C₂₀H₁₄N₂ (space group P1̄, triclinic) by r²SCAN+D3(BJ) (remark: doubtful: the cell isn't fully relaxed) → calculated bandgap 2.15 eV